Calculated properties

PBEsol run on RhNi3, slab cut parallel to the (100) plane, approximately 8 Å in thickness, {0001}-oriented in the parent hexagonal frame, palladium in place of the outermost nickel finished: density of states N(E) averaged over approximately EF ± 0.2 eV = 1.394 states/eV per atom, spin polarisation in the vicinity of the Fermi level = -37.98 %, largest atomic spin magnetic moment = 0.908 Bohr magnetons
HSE06 run on MnSeF (P3m1), 2D form, 4-layer-thick film finished: density of states N(E) averaged over approximately EF ± 0.2 eV = 0.225 states/eV per atom, spin polarisation in the vicinity of the Fermi level = 99.78 %, largest atomic spin magnetic moment = 4.191 Bohr magnetons
r2SCAN+rVV10 run on NbMoS4 (Cm), 2D form, 2-layer-thick film finished: density of states N(E) averaged over approximately EF ± 0.2 eV = 0.458 states/eV per atom
rVV10 run on PtNb2S4Se2 (C2/m), 2D form, 2-layer-thick film finished: density of states N(E) averaged over approximately EF ± 0.2 eV = 0.189 states/eV per atom
HSE06 run on AgInBi (Immm), (100) surface plane, 6.2 Å thick film (remark: doubtful) finished: density of states N(E) averaged over approximately EF ± 0.2 eV = 0.272 states/eV per atom
OFR2 run on YRuZn2 (I4/mmm) finished: density of states N(E) averaged over approximately EF ± 0.2 eV = 0.372 states/eV per atom, Fermi-surface average of vF = 6.089 10⁵ m/s
optB88-vdW run on Co3Pt4Cu (P4/mmm), (110) surface plane, 5.7 Å thick film finished: density of states N(E) averaged over approximately EF ± 0.2 eV = 1.457 states/eV per atom, spin polarisation in the vicinity of the Fermi level = -63.55 %, largest atomic spin magnetic moment = 2.069 Bohr magnetons
r2SCAN run on coldwellite (Pd3Ag2S), (001) surface plane, 3.6 Å thick film finished: density of states N(E) averaged over approximately EF ± 0.2 eV = 0.324 states/eV per atom
r2SCAN run on Hf2MoRu (P4/mmm), (110) surface plane, 4.6 Å thick film finished: density of states N(E) averaged over approximately EF ± 0.2 eV = 1.036 states/eV per atom
PBEsol run on Sc5AsSe5 (C2/m), (100) surface plane, 17.1 Å thick film finished: density of states N(E) averaged over approximately EF ± 0.2 eV = 0.410 states/eV per atom
r2SCAN run on K2RuCl4Br2 (I4/mmm) finished: density of states N(E) averaged over approximately EF ± 0.2 eV = 0.446 states/eV per atom, spin polarisation in the vicinity of the Fermi level = -100 %, largest atomic spin magnetic moment = 1.428 Bohr magnetons
BLYP run on CaLa4Zn5 (P4/mmm), (110) surface, 10.4 Å film finished: density of states N(E) averaged over approximately EF ± 0.2 eV = 0.845 states/eV per atom